DFT results

rhombohedral KTe2Se6 (space group R-3m) | DFT (LDA) | enthalpy of formation: 0.0 eV atom⁻¹